crystal & case & method & minimum W-P distance between adsorbate W and surface P [Å] & maximum change in W–F bond length upon adsorption [Å] \\
\hline
WF$_6$ on the P-dimer-terminated InP(100)-(2×2) surface with one H on each dimer & molecularly adsorbed at 0.72 per nm² & r²SCAN+rVV10 & 2.66 & 0.099 \\